## CsRbHBr3 [Cmcm]
r2SCAN+rVV10 results
Br 4p orbital occupancy per atom: 5.6
occupied Br 4p band center relative to the valence band maximum: -1.01 eV